Calculated properties

Crystal, Symmetry, Functional, Theoretical band gap [eV]
Ag2B2SSe3, P1, GW (G0W0 from PBE), 2.46